monoclinic HfO2 in P21/c, No. 14, La incorporated on the Hf sublattice next to In incorporated on the Hf sublattice by r²SCAN → metastable (2-/-) charge transition level above the VBM 0.68 eV
Y4PdAg2Ga in R-3m, (0001) surface, ending in half a plane of Pd over Y by r²SCAN → tensile surface stress τ averaged over in-plane directions 1.0 N/m
La2InSi2(100) in Pbam, No. 55, terminated by a half layer of La, with Si beneath by r²SCAN → La surface-atom displacement along the outward normal, referenced to the slab center -0.16 angstrom
LiTbGe in P-62m, dilute As solute by r²SCAN (remark: it replaces Ge; with a chemical potential of -2.46 eV for the replaced atom) → ΔH_sol (elemental solute reference) -3.74 eV
La5AgZn4(105) in P4/mmm, No. 123, La5AgZn4-terminated, with La5AgZn4 beneath by r²SCAN → tensile surface stress τ averaged over in-plane directions 0.7 N/m
Y3Al5O12 garnet, neutral Al vacancy, site 24d at 0.38 0 0.25, Al-rich by r²SCAN → defect formation energy 12.28 eV
Fe4AlSi3(100) in P4/mmm, No. 123, Fe2AlSi-terminated, with Fe2Si2 beneath by r²SCAN → E_vac − E_F 4.88 eV
La3AgSnS7 in P63, No. 173, neutral La vacancy, La-rich by r²SCAN → defect formation energy 9.45 eV
V0.25Ir0.75O2 in P42/mnm, No. 136, substitutionally disordered alloy by r2SCAN+U → ΔE_f -1.40 eV/atom
RbZn2(BO3)Cl2 in R32, No. 155, interstitial H, in the growth that favours it most by r2SCAN with HSE06 band edges → defect formation energy at the valence band maximum (q = +1) -1.51 eV, defect formation energy at the valence band maximum (q = 0) 2.93 eV, defect formation energy at the valence band maximum (q = -1) 5.94 eV
CdGaON in Pca21, No. 29, Si incorporated on the Ga sublattice, in equilibrium with the phases into which the crystal would decompose by r2SCAN with HSE06 band edges → formation energy ΔE_f with the Fermi level at the center of the bandgap -0.47 eV
V5B6(131) in Cmmm, No. 65, B-terminated, with V2B2 beneath by r²SCAN → tensile surface stress τ averaged over in-plane directions 3.6 N/m